Computed values

revPBE gives monoclinic Ga2Se3 a formation energy of -0.56 eV per atom. In the lab, Ga2Se3 (phase not stated) shows a formation enthalpy of -406 kJ/mol (298 K, emf cell). revTPSS gives ZrSi2 (Cmcm, No. 63) a formation energy of -0.80 eV per atom. When it is measured, the formation enthalpy is -159 kJ/mol (C49, 298 K).